- InGa4AlSb6 (Pm), neutral In-on-Ga antisite (site 1 of 4), 24-atom cell, from the pure elements: r2SCAN ΔE_f 0.1 eV
- Pd12Zn3Bi (P4/mmm), point defect Vac_Pd⁰ (site 2 of 5), supercell size: 32 atoms, reference: pure elements: PBEsol ΔE_f 0.8 eV
- La3Ni2N3P2 (I4/mmm), point defect N_i⁰, supercell size: 50 atoms, reference: pure elements: r2SCAN+rVV10 ΔE_f 0.3 eV
- In3Ga2Al2As7 (P1), point defect As_Al⁰ (site 1 of 2), supercell size: 28 atoms, reference: pure elements: PBEsol ΔE_f 2.1 eV